{"compound": "SiP2O7", "space_group": "P21/c", "method": "DFT (PBEsol)", "formation enthalpy [eV/atom]": -2.4}